Computed values

## Sc7Fe2Te2 in Imm2
optPBE-vdW results
remark: doubtful: it includes the strain energy of another functional's geometry
enthalpy of formation: -0.51 eV per atom

## BaSrCl4 in P4/mmm, biaxial ε∥ = +2.4%, (110) plane
HSE06 results
electron effective mass m*: 0.46 m₀